Simulation summary

CrB-type WB (-1.5% uniaxial deformation along [001]) was studied in r2SCAN, where its near-Fermi-level density of states (DOS, window half-width ≈ 0.2 eV) equals 0.386 states/eV per atom, its average electron speed at the Fermi level equals 6.944 10⁵ m/s, its E_strain equals 3.320 meV atom⁻¹ and its σ_uniaxial (tensile > 0) equals -6.557 GPa.
Within PBE, Fe₄Co₃Pt (#123) (under biaxial strain of +1% in the (100) plane) is found to have a near-Fermi-level density of states (DOS, window half-width ≈ 0.2 eV) of 0.980 states/eV per atom, a spin polarization near the Fermi level of -69.06 %, a maximum local spin moment of 2.829 μB, an E_strain of 0.885 meV atom⁻¹ and a mean in-plane stress σ∥ (positive = tensile) of 1.352 GPa.